DFT results

| Crystal | Symmetry | System | Theory | Remark | Result |
|---|---|---|---|---|---|
| BeCGeTe | I212121 | -2.4% uniaxial strain along [100], other dimensions held | PET-OMAD-S (machine-learned potential) | - | strain energy per atom 4.307 meV per atom; tension-positive uniaxial stress -3.304 GPa |
| indium gallium nitride InGa3N4 | P3m1 | +1% biaxial strain in the (0001) plane | PET-OMAD-S (machine-learned potential) | - | strain energy per atom 2.520 meV per atom; avg. in-plane stress (+ = tension) 3.233 GPa |
| Zn2Sn3O8 | P63mc | -1% biaxial strain in the (0001) plane | SevenNet-0 (machine-learned potential) | - | strain energy per atom 2.250 meV per atom; avg. in-plane stress (+ = tension) -2.857 GPa |
| Al4As4InSb | Imm2 | -1.2% uniaxial strain along [100] | MACE-MPA-0 (machine-learned potential) | - | strain energy per atom 0.900 meV per atom; tension-positive uniaxial stress -0.941 GPa |
| GePd6Si2 | P-6 | +1% uniaxial strain along [0001] | PBE | - | strain energy per atom 0.296 meV per atom; tension-positive uniaxial stress 0.687 GPa |
| potassium silver sulfide K5AgS3 | P-62m | -1.5% biaxial strain in the (0001) plane | LDA | - | strain energy per atom 3.347 meV per atom; avg. in-plane stress (+ = tension) -1.263 GPa |
| GeMgO3 | R32 | +2.4% biaxial strain in the (0001) plane, other dimensions held | rigid-ion Morse (force field) | - | strain energy per atom 15.20 meV per atom; avg. in-plane stress (+ = tension) 9.719 GPa |
| Sr2HfTiO6 | P4/mmm | -1.5% uniaxial strain along [100] | CHGNet 0.3.0+D3(BJ) (machine-learned potential) | - | strain energy per atom 1.907 meV per atom; tension-positive uniaxial stress -3.136 GPa |
| lithium hafnium tungsten oxide Li2HfWO6 | R3 | +3.6% uniaxial strain along [0001], other dimensions held | SevenNet-0 (machine-learned potential) | - | strain energy per atom 9.550 meV per atom; tension-positive uniaxial stress 7.556 GPa |
| barium zirconium lead oxide Ba2ZrPbO6 | P4/mmm | +1% biaxial strain in the (110) plane, other dimensions held | PET-OMat-S (machine-learned potential) | - | strain energy per atom 2.842 meV per atom; avg. in-plane stress (+ = tension) 2.821 GPa |
| HfPtS2Te2 | Pm | +2% biaxial strain in the (001) plane, other dimensions held | rev-vdW-DF2 | - | strain energy per atom 4.850 meV per atom; avg. in-plane stress (+ = tension) 1.665 GPa |
| CaMgCd2Cl8 | P2/m | +2.25% shear strain between [010] and [100] | optB88-vdW | - | strain energy per atom 0.654 meV per atom; shear stress τ 0.375 GPa |
| GeNi2Si | Pmc21 | -2.4% biaxial strain in the (001) plane | MACE-MPA-0 (machine-learned potential) | - | strain energy per atom 8.726 meV per atom; avg. in-plane stress (+ = tension) -4.622 GPa |
| AlAsInSb | Pmm2 | -1% biaxial strain in the (001) plane | PBEsol | - | strain energy per atom 1.387 meV per atom; avg. in-plane stress (+ = tension) -0.780 GPa |
| SrSnO3 | Imma | -4.5% biaxial strain in the (001) plane, other dimensions held | rigid-ion Morse (force field) | - | strain energy per atom 66.50 meV per atom; avg. in-plane stress (+ = tension) -19.67 GPa |
| CdI2-type Br2Mg | P-3m1 | +1% biaxial strain in the (0001) plane | LDA | - | strain energy per atom 1.094 meV per atom; avg. in-plane stress (+ = tension) 0.737 GPa |
| B27 BFe | - | +1% biaxial strain in the (001) plane | PET-OMat-S (machine-learned potential) | - | strain energy per atom 2.176 meV per atom; avg. in-plane stress (+ = tension) 4.331 GPa |
| gallium aluminum antimonide Ga3AlSb4 | Amm2 | -2% uniaxial strain along [010] | PBE | - | strain energy per atom 2.698 meV per atom; tension-positive uniaxial stress -1.496 GPa |
| rock-salt YbSe | Fm-3m | +1% biaxial strain in the (001) plane | PBEsol | 4f levels left out | strain energy per atom 2.287 meV per atom; avg. in-plane stress (+ = tension) 1.495 GPa |
| potassium copper antimonide K5CuSb2 | R-3m | +1.2% biaxial strain in the (0001) plane | PBEsol | - | strain energy per atom 1.378 meV per atom; avg. in-plane stress (+ = tension) 0.513 GPa |
| Hg4S2SeTe | P3m1 | -1% biaxial strain in the (11-20) plane | Stillinger-Weber (force field) | - | strain energy per atom 1.354 meV per atom; avg. in-plane stress (+ = tension) -0.784 GPa |
| cadmium zinc oxide CdZnO2 | P-4m2 | -0.75% uniaxial strain along [100] | PBE | - | strain energy per atom 0.259 meV per atom; tension-positive uniaxial stress -0.569 GPa |
| intermetallic CoNiAl2 | P21 | -1% uniaxial strain along [100] | EAM (force field) | - | strain energy per atom 0.378 meV per atom; tension-positive uniaxial stress -1.255 GPa |
| SnBi4Te7 | P-3m1 | -1.5% biaxial strain in the (0001) plane | GFN1-xTB (tight binding) | - | strain energy per atom 2.155 meV per atom; avg. in-plane stress (+ = tension) -0.782 GPa |